DFT results

## La2TeS2 (Immm, orthorhombic)
r2SCAN+rVV10 results
F_vib(50 K): 26 meV/atom
F_vib(100 K): 20 meV/atom
F_vib(200 K): -5 meV/atom
F_vib(298 K): -40 meV/atom
F_vib(600 K): -193 meV/atom
F_vib(1000 K): -454 meV/atom

## MnNbVO6 (Cm)
r2SCAN+U results
F_vib(50 K): 70 meV/atom
F_vib(100 K): 68 meV/atom
F_vib(200 K): 59 meV/atom
F_vib(298 K): 43 meV/atom
F_vib(600 K): -43 meV/atom
F_vib(1000 K): -212 meV/atom

## Rh2As (Fm-3m)
r2SCAN results
F_vib(50 K): 34 meV/atom
F_vib(100 K): 31 meV/atom
F_vib(200 K): 15 meV/atom
F_vib(298 K): -12 meV/atom
F_vib(600 K): -137 meV/atom
F_vib(1000 K): -362 meV/atom

## NaHoP2O7 (P2_1/c, monoclinic)
r2SCAN results
F_vib(50 K): 87 meV/atom
F_vib(100 K): 85 meV/atom
F_vib(200 K): 76 meV/atom
F_vib(298 K): 60 meV/atom
F_vib(600 K): -22 meV/atom
F_vib(1000 K): -182 meV/atom

## MgZn2WO6 (R3, rhombohedral)
r2SCAN results
F_vib(50 K): 66 meV/atom
F_vib(100 K): 64 meV/atom
F_vib(200 K): 55 meV/atom
F_vib(298 K): 38 meV/atom
F_vib(600 K): -51 meV/atom
F_vib(1000 K): -223 meV/atom

## MnCr(PO4)2 (P2_1/m, monoclinic)
r2SCAN+U results
F_vib(50 K): 94 meV/atom
F_vib(100 K): 93 meV/atom
F_vib(200 K): 88 meV/atom
F_vib(298 K): 76 meV/atom
F_vib(600 K): 10 meV/atom
F_vib(1000 K): -129 meV/atom

## SnC2O4 (C2/c, monoclinic)
r2SCAN+rVV10 results
F_vib(50 K): 108 meV/atom
F_vib(100 K): 105 meV/atom
F_vib(200 K): 94 meV/atom
F_vib(298 K): 77 meV/atom
F_vib(600 K): -5 meV/atom
F_vib(1000 K): -161 meV/atom

## AlB2-type HfB2 (P6/mmm, hexagonal)
r2SCAN results
F_vib(50 K): 89 meV/atom
F_vib(100 K): 88 meV/atom
F_vib(200 K): 82 meV/atom
F_vib(298 K): 71 meV/atom
F_vib(600 K): 4 meV/atom
F_vib(1000 K): -136 meV/atom

## BiAuO3 (Pbcm)
r2SCAN results
F_vib(50 K): 53 meV/atom
F_vib(100 K): 50 meV/atom
F_vib(200 K): 35 meV/atom
F_vib(298 K): 11 meV/atom
F_vib(600 K): -99 meV/atom
F_vib(1000 K): -302 meV/atom

## Ca3RuO6 (P2_1/c, monoclinic)
r2SCAN results
F_vib(50 K): 60 meV/atom
F_vib(100 K): 58 meV/atom
F_vib(200 K): 49 meV/atom
F_vib(298 K): 32 meV/atom
F_vib(600 K): -59 meV/atom
F_vib(1000 K): -235 meV/atom

## matlockite-type BiOCl
r2SCAN+rVV10 results
F_vib(50 K): 39 meV/atom
F_vib(100 K): 35 meV/atom
F_vib(200 K): 18 meV/atom
F_vib(298 K): -10 meV/atom
F_vib(600 K): -136 meV/atom
F_vib(1000 K): -362 meV/atom

## ScPd (Pm-3m)
r2SCAN results
F_vib(50 K): 24 meV/atom
F_vib(100 K): 18 meV/atom
F_vib(200 K): -7 meV/atom
F_vib(298 K): -44 meV/atom
F_vib(600 K): -199 meV/atom
F_vib(1000 K): -464 meV/atom

## Ba3YFe2O9 (P3m1)
r2SCAN+U results
F_vib(50 K): 55 meV/atom
F_vib(100 K): 53 meV/atom
F_vib(200 K): 40 meV/atom
F_vib(298 K): 20 meV/atom
F_vib(600 K): -82 meV/atom
F_vib(1000 K): -274 meV/atom

## HoWB4 (Pbam, orthorhombic)
r2SCAN results
F_vib(50 K): 87 meV/atom
F_vib(100 K): 86 meV/atom
F_vib(200 K): 79 meV/atom
F_vib(298 K): 66 meV/atom
F_vib(600 K): -4 meV/atom
F_vib(1000 K): -149 meV/atom

## CaSb2F12 (P-1, triclinic)
r2SCAN+rVV10 results
F_vib(50 K): 56 meV/atom
F_vib(100 K): 52 meV/atom
F_vib(200 K): 37 meV/atom
F_vib(298 K): 14 meV/atom
F_vib(600 K): -94 meV/atom
F_vib(1000 K): -294 meV/atom

## Ni3Te2 (P2_1/m, monoclinic)
r2SCAN results
F_vib(50 K): 26 meV/atom
F_vib(100 K): 22 meV/atom
F_vib(200 K): 0.0 meV/atom
F_vib(298 K): -33 meV/atom
F_vib(600 K): -178 meV/atom
F_vib(1000 K): -429 meV/atom